Computed values

## (110)-oriented CrNaGe₂O₆ pyroxene surface
r2SCAN+U results
IP: 6.1 eV

## (010)-oriented zinc diazide surface [P2₁/c]
r2SCAN+rVV10 results
IP: 7.3 eV

## LiRuO₃ (lithium ruthenium oxide) [R3c]
DFT (r2SCAN) results
atomic volume: 10 Å³ per atom

## GaCr4Se8 [F-43m]
time-dependent r2SCAN results
main EELS peak energy (TDDFT): 19.6 eV

## AlSiS [R3̄m], temperature: 300
HSE06+D3 results
component of the lattice thermal conductivity tensor along c at 300 K (DFT-HSE06, BTE): 4.57 W/m-K

## HfZrIr2 [Cmcm]
the Boltzmann equation for a metal (on r2SCAN's electron-phonon coupling, with PBEsol's spin-orbit correction) results
r2SCAN electron mean free path at 300 K, including any spin-orbit correction: 14.0 nm
ρph(300 K): 14.15 μΩ·cm
line resistivity at 8 nm linewidth and 300 K (square cross-section, r2SCAN with any spin-orbit coupling correction): 11.4 μΩ·cm
Drude relaxation time at 300 K (r2SCAN, with any spin-orbit correction): 21.8 fs
resistivity anisotropy ρ_max/ρ_min (r2SCAN, with any spin-orbit correction): 7.48
lowest principal value of ρe-ph at 300 K from r2SCAN with any correction for spin-orbit interaction: 7.35 μΩ·cm

## chalcopyrite SnMgAs₂ [I4̄2d]
DFT (r2SCAN) results
phononic thermal conductivity κph parallel to the crystallographic a axis at 300 K from the BTE at the r2SCAN level: 13.69 W/m-K
b-axis lattice thermal conductivity at 300 K from the Boltzmann transport equation with r2SCAN: 13.69 W/m-K
lattice contribution to the c-axis thermal conductivity at 300 K from Boltzmann transport theory at the r2SCAN level: 14.39 W/m-K
mean free path above which phonons carry half of the heat at 300 K (Boltzmann transport, r²SCAN): 289.2 nm
r2SCAN-BTE orientationally averaged lattice thermal conductivity at 300 K in the isotopically pure limit: 14.21 W/m-K
four-phonon scattering rate of heat-carrying phonons normalized to their total rate at 300 K (Boltzmann equation, r2SCAN functional): 10.2 %

## Gd-Co-In compound GdCo₂In [Pmma]
DFT (r2SCAN) results
density: 8.79 g cm⁻³
energy above the lowest-energy combination of other phases: 39 meV per atom
cohesive energy of the solid: 4.24 eV atom⁻¹
electronic density of states at the Fermi level N(EF): 0.60 per eV per atom

## Au₃PTe₄ [Pmn2₁]
r2SCAN+rVV10 results
atomic volume: 29 Å³ per atom

## CrLaOSe₂ [Pnma]
DFT (r2SCAN) results
E_form: -2.2 eV atom⁻¹

## scandium metaphosphate [Cc]
r2SCAN with independent particles and HSE06's gap, at long wavelengths results
static birefringence Δn (IPA): 0.016
zero-frequency IPA refractive index n(0): 1.59

## Ba-Zn-Ga compound Ba₄Zn₃Ga₅ [P6̄m2]
DFT (r2SCAN) results
modulus of rigidity (G): 20 GPa

## Er₂Sc₃S₆ (erbium scandium sulfide) [C2/m]
isotropic Eliashberg theory in r2SCAN results
isotropic Eliashberg Tc: 0.3 K

## Th₇Te₁₂ (thorium telluride) [P6̄]
r2SCAN+rVV10 results
modulus of rigidity (G): 34 GPa
Young's modulus of elasticity: 89 GPa

## CsAgTe₂ (cesium silver telluride) [C2/m]
r2SCAN+rVV10 results
B0: 20 GPa

## Ir-Au-Be compound Ir₂AuBe₃ [P4/mmm]
DFT (r2SCAN) results
B0: 212 GPa

## Ca8MnFe2N8 [C2/m]
DFT (r2SCAN) results
average interband ε2 from 800 to 2500 nm: 5.7
mean absorption cross section per unit volume of a small sphere in water at wavelengths from 700 to 1350 nm: 6.7 μm² per μm³
mean absorption cross section per unit volume of a small sphere in water at wavelengths from 400 to 700 nm: 8.4 μm² per μm³

## (001)-oriented yttrium titanium oxysulfide surface [I4/mmm]
DFT (r2SCAN) results
IP: 7.0 eV

## Lu₄Zr₃O₁₂ (lutetium zirconium oxide) [P1̄]
Boltzmann equation in r2SCAN results
off-diagonal share of the lattice thermal conductivity at 300 K from r2SCAN Boltzmann transport: 10.00 %
anisotropy factor κ_lat(max)/κ_lat(min) at T = 300 K from the BTE with the r2SCAN meta-GGA: 1.37
lowest directional κL at 300 K (r2SCAN, phonon BTE): 4.13 W/m-K
mean phonon Γ/ω (r2SCAN, 300 K): 2.4 %
mean κ_lat at T = 300 K obtained by solving the phonon Boltzmann equation with r2SCAN force constants: 4.91 W/m-K

## Li-Ba-Cu compound LiBa₂Cu [P6₃/mmc]
DFT (r2SCAN) results
line resistivity at 8 nm linewidth and 300 K (square cross-section, r2SCAN with any spin-orbit coupling correction): 86.5 μΩ·cm
Drude relaxation time at 300 K (r2SCAN, with any spin-orbit correction): 17.1 fs
ρph(77 K) from Ziman's formula (r2SCAN, with any SOC correction): 13.89 μΩ·cm
unscreened plasma frequency ωp from the r²SCAN functional: 2.13 eV
(1/ρ)(dρ/dT) of the phonon-limited resistivity at 300 K in r2SCAN with any SOC correction: 0.345 % per K
resistivity anisotropy ρ_max/ρ_min (r2SCAN, with any spin-orbit correction): 1.00

## Na₃CoO₃ (sodium cobalt oxide) [P1̄]
Boltzmann equation in r2SCAN results
off-diagonal share of the lattice thermal conductivity at 300 K from r2SCAN Boltzmann transport: 16.40 %
mean phonon Γ/ω (r2SCAN, 300 K): 3.7 %

## TbFeO3 [R-3], (2-1-13) surface
r2SCAN+U results
remark: 4f levels left out
IP: 5.0 eV

## HgZn₂Te₃ (mercury zinc telluride) [Cc]
Boltzmann equation in r2SCAN results
off-diagonal share of the lattice thermal conductivity at 300 K from r2SCAN Boltzmann transport: 5.82 %
anisotropy factor κ_lat(max)/κ_lat(min) at T = 300 K from the BTE with the r2SCAN meta-GGA: 1.21
lowest directional κL at 300 K (r2SCAN, phonon BTE): 1.56 W/m-K
average phonon linewidth-to-frequency ratio at 300 K from the Boltzmann transport equation with r2SCAN: 2.36 %
mean κ_lat at T = 300 K obtained by solving the phonon Boltzmann equation with r2SCAN force constants: 1.74 W/m-K

## GdCrO3 [Pnma], transition: Néel
HSE06 fit to orders results
Curie-Weiss temperature from HSE06 energy mapping: -63 K
experiment: Curie-Weiss temperature = -20 K (magnetic susceptibility)